rev-vdW-DF2//r²SCAN+rVV10 gives SiF3-adsorbed α-cristobalite SiO2 (101) surface, 4.9 single silanol groups/nm² (coverage 0.61 per nm², intact) (remark: the same calculation in r2SCAN+rVV10 missed its lab check; at best metastable, as a reacted form is lower in r2SCAN+rVV10) a ΔE_ads (negative means binding) of -0.41 eV.
RPA@PBEsol//r²SCAN+rVV10 predicts that MeOH adsorbed on bare monoclinic HfO2(-111) (coverage 0.76 per nm², intact) (remark: not checked against measurements) has a ΔE_ads (negative means binding) of -1.34 eV.
rev-vdW-DF2 predicts that MoOF3* on Mo(321) (remark: this method missed its lab check) has a binding energy to the surface (negative if bound) of -5.32 eV and a formation energy referenced to solid Mo and gas-phase HF, H2O and H2 of -5.25 eV.
rev-vdW-DF2//r²SCAN+rVV10 predicts that AlHMe2 adsorbed on bare Si(100), with buckled dimers (p(2×2)) (coverage 0.85 per nm², intact) (remark: the same calculation in r2SCAN+rVV10 missed its lab check; counts from the monomer, though the vapour can be largely dimers; at best metastable, as a reacted form is lower in r2SCAN+rVV10) has a ΔE_ads (negative means binding) of -1.25 eV.
RPA@PBEsol//r²SCAN+rVV10 predicts that SiMe3Cl adsorbed on amorphous Al2O3 with 7.2 OH per nm² (coverage 0.90 per nm², intact) (remark: not checked against measurements; one small patch, and a learned potential made the glass; the surface is metastable, as it has a lower form; at best metastable, as a reacted form is lower in r2SCAN+rVV10) has a ΔE_ads (negative means binding) of -0.45 eV.
rev-vdW-DF2 predicts that iPrOH adsorbed on W(110), with half a layer of O in threefold hollows (2×1) (coverage 0.88 per nm², intact) (remark: not checked against measurements) has a ΔE_ads (negative means binding) of -0.97 eV.
optB88-vdW//rev-vdW-DF2 predicts that Al(CH3)3 adsorbed on Rh(111) precovered with 6.0 Cl per nm² (1.01 nm² cell) (remark: the same calculation in rev-vdW-DF2 missed its lab check on clean surfaces; the layer rearranges into a higher form than its reference, and a lower one may exist) has a binding energy to the surface (negative if bound) of -1.58 eV and a ΔE_ads relative to the clean surface (positive = weaker adsorption) of 0.58 eV.
rev-vdW-DF2 predicts that adsorbed cyclo-C(CHCH2)CHCHCHCHCH on the (10-11) surface of ruthenium (remark: this method missed its lab check) has a binding energy to the surface (negative if bound) of -4.04 eV and a formation energy ΔEf with respect to gaseous CH4 and H2 of 4.86 eV.
r²SCAN+rVV10 gives hexafluorobutadiene adsorbed on Ge(100)-(2×1), with one H on each dimer atom (coverage 0.78 per nm², intact) (remark: not checked against measurements; at best metastable, as a reacted form is lower in r2SCAN+rVV10) a ΔE_ads (negative means binding) of -0.35 eV.
optB88-vdW//rev-vdW-DF2 gives Al(C2H5)2F(ads) on IrAl(110) with Al/Ir termination (remark: the same calculation in rev-vdW-DF2 missed its lab check) a binding energy to the surface (negative if bound) of -2.24 eV and a formation energy referenced to solid Al and gas-phase CH4, HF and H2 of -0.98 eV.
optB88-vdW//rev-vdW-DF2 predicts that C2H4 adsorbed on the Ir(111) surface precovered with 7.8 × 10^14 CH/cm² (1.03 nm² cell) (remark: the same calculation in rev-vdW-DF2 missed its lab check on clean surfaces) has a binding energy to the surface (negative if bound) of -0.92 eV and a ΔE_ads relative to the clean surface (positive = weaker adsorption) of 0.43 eV.
RPBE-D3//r²SCAN+rVV10 gives clean β-Si3N4(0001) with an adsorbed Cl atom (coverage 0.67 per nm²) (remark: not checked against measurements; the surface is metastable, as it has a lower form) a ΔE_ads (negative means binding) of -3.10 eV and an E(adsorbate/surface) − E(surface) − ½E(Cl2) of -1.80 eV.
rev-vdW-DF2 gives MoO2Cl2 adsorbed on TiN(111) terminated by a NH monolayer that continues the N sublattice (coverage 1.08 per nm², intact) (remark: not checked against measurements; an idealized termination) a ΔE_ads (negative means binding) of -0.93 eV.
optB88-vdW//rev-vdW-DF2 gives SiBr2Cl2 adsorbed on Si-terminated C54-TiSi2(111) (remark: the same calculation in rev-vdW-DF2 missed its lab check) a binding energy to the surface (negative if bound) of -0.56 eV and a reaction energy of formation from gaseous HCl, SiH4, HBr and H2 of -3.72 eV.
rev-vdW-DF2 predicts that surface-bound CH3F on PtSi (011) in the b < a < c axis setting, Si-terminated (remark: this method missed its lab check) has a binding energy to the surface (negative if bound) of -0.21 eV and a formation energy taking CH4(g), HF(g) and H2(g) as reference states of 0.90 eV.